Q: What does PBEsol on HSE06 geometries give for substitutional beryllium on the aluminum site in α-aluminium oxide (R-3c, No. 167) (charge 0, spin 1/2, about C1 symmetry, nucleus: O with 3 Al at 1.79 to 1.86 Å, 2.7 Å from the atom with the most spin)?
A: The isotropic ¹⁷O hyperfine coupling a is -1.34 MHz, the axial ¹⁷O hyperfine coupling b (A∥ = a + 2b) is -5.97 MHz, the quadrupole coupling eQVzz/h of ¹⁷O is 3.37 MHz and the net spin on the atom (in its Voronoi cell) is 0.038 electrons.

Task: estimate the PBEsol on HSE06 geometries result for Ir on Ti's site in tetragonal SrTiO3 (I4/mcm) (charge +1, spin 1, about C1 symmetry, nucleus: O with 1 Ti at 1.94 Å, 1 Ir at 1.98 Å and 2 Sr at 2.68 to 2.69 Å, 1.98 Å from the atom with the most spin) (remark: some of the distortion may be the host's own).
Answer: isotropic ¹⁷O hyperfine coupling a -0.25 MHz, axial ¹⁷O hyperfine coupling b (A∥ = a + 2b) -3.75 MHz, quadrupole coupling eQVzz/h of ¹⁷O -4.96 MHz and net spin on the atom (in its Voronoi cell) 0.053 electrons

Task: estimate the DD-PBE0 on HSE06 geometries result for substitutional yttrium on the zirconium site adjacent to substitutional chlorine on the oxygen site in monoclinic zirconium oxide (P2$_{1}$/c, No. 14) (charge -1, spin 1/2, on the O site with 3 Zr at a mean 2.09 Å, about C1 symmetry, nucleus: O with 4 Zr at 2.12 to 2.34 Å, 2.12 Å from the atom with the most spin).
Answer: isotropic ¹⁷O hyperfine coupling a 1.97 MHz, axial ¹⁷O hyperfine coupling b (A∥ = a + 2b) -6.26 MHz, quadrupole coupling eQVzz/h of ¹⁷O 0.19 MHz and net spin on the atom (in its Voronoi cell) 0.069 electrons

Task: estimate the DD-PBE0 on HSE06 geometries result for a hafnium vacancy defect adjacent to substitutional sulfur on the oxygen site in baddeleyite-type hafnium dioxide (charge -1, spin 1/2, on the O site with 3 Hf at a mean 2.08 Å, about C1 symmetry, nucleus: O with 3 Hf at 2.06 to 2.11 Å, 3.11 Å from the atom with the most spin) (remark: this charge is never the stable one).
Answer: isotropic ¹⁷O hyperfine coupling a -12.7 MHz, axial ¹⁷O hyperfine coupling b (A∥ = a + 2b) -5.10 MHz, quadrupole coupling eQVzz/h of ¹⁷O 0.62 MHz and net spin on the atom (in its Voronoi cell) 0.039 electrons

Task: estimate the HSE result for substitutional palladium on the titanium site in rutile titania (P4$_{2}$/mnm, No. 136) (charge -2, spin 1, about D2h symmetry, nucleus: O with 2 Ti at 1.86 Å and 1 Pd at 2.16 Å, 2.16 Å from the atom with the most spin, mean of 4 alike).
Answer: isotropic ¹⁷O hyperfine coupling a -30.1 MHz, axial ¹⁷O hyperfine coupling b (A∥ = a + 2b) -6.84 MHz, quadrupole coupling eQVzz/h of ¹⁷O -2.43 MHz, field-gradient asymmetry η 0.82, net spin on the atom (in its Voronoi cell) 0.082 electrons and net s spin on the atom (in its PAW sphere) 0.007 electrons

Task: estimate the PBEsol on HSE06 geometries result for substitutional zirconium on the yttrium site adjacent to substitutional germanium on the yttrium site in bixbyite yttrium(III) oxide (charge +1, spin 1/2, on the Y site with 6 O at a mean 2.28 Å and the Y site with 6 O at a mean 2.28 Å, about C1 symmetry, nucleus: O with 1 Ge at 1.84 Å and 3 Y at 2.33 to 2.44 Å, 1.84 Å from the atom with the most spin) (remark: this charge is never the stable one).
Answer: isotropic ¹⁷O hyperfine coupling a -47.8 MHz, axial ¹⁷O hyperfine coupling b (A∥ = a + 2b) -13.1 MHz, quadrupole coupling eQVzz/h of ¹⁷O -4.25 MHz and net spin on the atom (in its Voronoi cell) 0.085 electrons

Q: What does HSE give for the lithium interstitial adjacent to substitutional nitrogen on the oxygen site in beta-gallia (C2/m, No. 12) (charge +1, spin 1/2, on the O site with 3 Ga at a mean 1.87 Å, about C1 symmetry, nucleus: O with 3 Ga at 1.81 to 1.94 Å, 2.94 Å from the atom with the most spin)?
A: The isotropic ¹⁷O hyperfine coupling a is -4.78 MHz, the axial ¹⁷O hyperfine coupling b (A∥ = a + 2b) is -4.23 MHz, the quadrupole coupling eQVzz/h of ¹⁷O is 6.35 MHz, the field-gradient asymmetry η is 0.01, the net spin on the atom (in its Voronoi cell) is 0.023 electrons and the net s spin on the atom (in its PAW sphere) is 0.001 electrons.

Task: estimate the DD-PBE0 on HSE06 geometries result for substitutional yttrium on the zirconium site adjacent to substitutional lanthanum on the zirconium site in zircon-type ZrSiO$_{4}$ (charge 0, spin 1, about C1 symmetry, nucleus: O with 1 Si at 1.60 Å, 1 Y at 2.29 Å and 1 La at 2.40 Å, 5.61 Å from the atom with the most spin) (remark: the defect's images may have set the spin's place).
Answer: isotropic ¹⁷O hyperfine coupling a -9.16 MHz, axial ¹⁷O hyperfine coupling b (A∥ = a + 2b) -29.8 MHz, quadrupole coupling eQVzz/h of ¹⁷O -6.38 MHz and net spin on the atom (in its Voronoi cell) 0.357 electrons

Task: estimate the r2SCAN on HSE06 geometries result for substitutional tin on the silicon site adjacent to substitutional sulfur on the oxygen site in alpha-quartz silicon dioxide (P3$_{2}$21, No. 154) (charge -1, spin 1/2, about C1 symmetry, nucleus: O with 2 Si at 1.61 Å, 3.33 Å from the atom with the most spin) (remark: in a test radical the isotropic part was over 25% off the all-electron value).
Answer: isotropic ¹⁷O hyperfine coupling a -21.7 MHz and axial ¹⁷O hyperfine coupling b (A∥ = a + 2b) -2.00 MHz

Q: What does HSE give for Sc on Hf's site next to interstitial H in HfZrO4 (Pc) (polar orthorhombic phase, Hf and Zr in alternate (001) planes, charge +1, spin 1/2, about C1 symmetry, nucleus: O with 2 Zr at 2.04 to 2.14 Å and 1 Hf at 2.15 Å, 2.77 Å from the atom with the most spin)?
A: The isotropic ¹⁷O hyperfine coupling a is -4.83 MHz, the axial ¹⁷O hyperfine coupling b (A∥ = a + 2b) is -4.26 MHz, the quadrupole coupling eQVzz/h of ¹⁷O is 2.19 MHz, the field-gradient asymmetry η is 0.73, the net spin on the atom (in its Voronoi cell) is 0.022 electrons and the net s spin on the atom (in its PAW sphere) is 0.001 electrons.

Task: estimate the r2SCAN on HSE06 geometries result for a native oxygen interstitial adjacent to substitutional silicon on the lanthanum site in hexagonal lanthanum(III) oxide (P-3m1, No. 164) (charge +2, spin 1/2, about Cs symmetry, nucleus: O with 1 O at 1.32 Å and 2 La at 2.59 Å, part of the defect and with the most spin) (remark: in a test radical the isotropic part was over 25% off the all-electron value).
Answer: isotropic ¹⁷O hyperfine coupling a -72.1 MHz and axial ¹⁷O hyperfine coupling b (A∥ = a + 2b) -92.7 MHz

Task: estimate the r2SCAN on HSE06 geometries result for substitutional cadmium on the magnesium site in magnesia (charge +1, spin 1/2, about D2h symmetry, nucleus: O with 5 Mg at 2.09 to 2.15 Å and 1 Cd at 2.17 Å, 3.04 Å from the atom with the most spin, mean of 2 alike) (remark: in a test radical the isotropic part was over 25% off the all-electron value).
Answer: isotropic ¹⁷O hyperfine coupling a -23.2 MHz and axial ¹⁷O hyperfine coupling b (A∥ = a + 2b) -23.0 MHz